Calculated properties

| Crystal | Symmetry | Case | Method | Result |
|---|---|---|---|---|
| trigonal TaNi2As2 | P-3m1, trigonal | - | HSE06 | lowest optical phonon at the zone centre (negative if imaginary) 97.74 cm⁻¹ |
| rhombohedral Mg2LaNbO6 | R3, rhombohedral | - | r2SCAN | lowest optical phonon at the zone centre (negative if imaginary) 113.0 cm⁻¹; mean electronic relative permittivity 4.189; long-wavelength refractive index (mean over directions) 2.047; birefringence (extraordinary less ordinary index) -0.094 |
| trigonal RbPdO6Br | P312, trigonal | - | SevenNet-0+D3(BJ) (machine-learned potential) | lowest optical phonon at the zone centre (negative if imaginary) 70.13 cm⁻¹ |
| rhombohedral Lu2RuNi3 | R-3m, rhombohedral | -3.6% biaxial strain in the (10-10) plane | r2SCAN | lowest optical phonon at the zone centre (negative if imaginary) 103.9 cm⁻¹ |
| Sr2MgBN3 | P4/mmm | - | r2SCAN | lowest optical phonon at the zone centre (negative if imaginary) -209.5 cm⁻¹ |
| orthorhombic AgInSTe | I212121, orthorhombic | - | MACE-MPA-0 (machine-learned potential) | lowest optical phonon at the zone centre (negative if imaginary) 28.88 cm⁻¹ |
| hexagonal Ni2InSn | P63/mmc, hexagonal | - | PET-OMat-S (machine-learned potential) | lowest optical phonon at the zone centre (negative if imaginary) 61.79 cm⁻¹ |
| Fe2PtPd | Cmmm | - | r2SCAN | lowest optical phonon at the zone centre (negative if imaginary) 75.34 cm⁻¹ |
| monoclinic ordered InSe0.25S0.75 | Cm, monoclinic | +1% biaxial strain in the (100) plane, other dimensions held | rVV10 | lowest optical phonon at the zone centre (negative if imaginary) 42.50 cm⁻¹ |
| Au5Sn | R32 | - | LDA | lowest optical phonon at the zone centre (negative if imaginary) 51.68 cm⁻¹ |
| NaCl-type ScS | - | -2.25% uniaxial strain along [001], other dimensions held | HSE06 | lowest optical phonon at the zone centre (negative if imaginary) 326.2 cm⁻¹ |
| CsKCd2SPo2 | Cm | +3.6% biaxial strain in the (001) plane | HSE06 | lowest optical phonon at the zone centre (negative if imaginary) 38.68 cm⁻¹ |